Simulation summary

the reaction cyclo[CH2CH2CH2CH2CH2CH2]* → cyclo[CH2CH2CH2CH2CH2CH]* + H* on Mo/N-terminated β-Mo2N(001) was studied in harmonic transition-state theory on RPBE//rev-vdW-DF2 (remark: the reactant is unbound in this method, so this means little), where its 200 °C forward rate constant, log10(k/s⁻¹) equals 2.1, its 300 °C forward rate constant, log10(k/s⁻¹) equals 3.8 and its 400 °C forward rate constant, log10(k/s⁻¹) equals 5.0.
CH2NH* → CH2* + NH* on Ir(111) was studied in harmonic transition-state theory on RPBE//rev-vdW-DF2, where its 200 °C forward rate constant, log10(k/s⁻¹) equals -0.6, its 300 °C forward rate constant, log10(k/s⁻¹) equals 2.0, its 400 °C forward rate constant, log10(k/s⁻¹) equals 3.8, its log10 of the reverse reaction rate per site in s⁻¹ at unit coverages and 300 °C equals 0.4 and its log10 of the probability of reaction per surface impingement from the gas at 300 °C equals -8.1.